Simulation summary

[HSE06] BaCa intermetallic [P4/nmm], (110) slab, 9.9 Å thin film: calculated Eg = 0.00 eV
[r2SCAN] Nb8W intermetallic [I4/mmm]: average volume per atom = 17.7 A^3/atom
[LDA] TiAl3 intermetallic [I4/mmm], Ta_Al (site 5 of 5), with 8.33% tantalum: density of states N(E) averaged over approximately EF ± 0.4 eV = 0.474 states/eV per atom
[HSE06] Rb5Cl4I(100) [C2/m], 20.5 Å thin film: calculated Eg = 4.01 eV
[PBEsol] HfZrTi2Si8 (hafnium zirconium titanium silicide) [Pmm2], V_Ti^0 (site 1 of 2), 48 atoms per supercell: density of states N(E) averaged over approximately EF ± 0.4 eV = 0.257 states/eV per atom
[PBEsol] LuGaC [P21/m]: average volume per atom = 14.6 A^3/atom
[HSE06] CsRbY2Se4 [P-6m2]: heat of formation = -1.96 eV/atom
[HSE06] VNiGa intermetallic [I4mm], (110) slab, 11.3 Å thin film (remark: doubtful: it includes the strain energy of another functional's geometry): E_surf = 1.92 J/m²
[r2SCAN] V3B3C(001) [Cmcm], 4.4 Å thin film: E_surf = 3.64 J/m²
[r2SCAN] NaRaAgAs2 (sodium radium silver arsenide) [F222]: a = 6.715 Å, lattice parameter b = 6.716 Å, cell length c = 11.38 Å, crystallographic density Dx = 6.560 g/cm^3, mean nearest-neighbour (NN) spacing = 2.874 Å, average nearest-neighbor distance around Na (CN = 4) = 2.848 Å
[PET-MAD-S 1.6 (machine-learned potential)] LaAl2Ge2 (lanthanum aluminum germanide) [P-3m1], Zn_Al, 1 of 12 replaced: substitution energy E_sub = -0.09 eV
[TASK] Ti2GeO6 [P42/mnm]: average electron effective mass = 1.33 m0
[r2SCAN] SnPb3S2Se2 [P-1], Bi_Pb (next to 4 S and 2 Se), 1 of 12 replaced: a = 4.250 Å, lattice parameter b = 7.414 Å, cell length c = 7.414 Å, ⟨d⟩ from the doped site to its 6 NNs = 2.909 Å, lattice volume change on a per-atom basis = 0.078 %
[HSE06+D3(BJ)] TaZr3Se7Te [Cm], sheet, 1-layer-thick film (remark: doubtful): WF = 5.03 eV
[SCAN] MgZnHf2N4 (magnesium zinc hafnium nitride) [C2]: calculated Eg = 2.77 eV
[r2SCAN] Ir6Te15Se [P1], dopant pair: middle: d_min(Se–Se) = 3.541 Å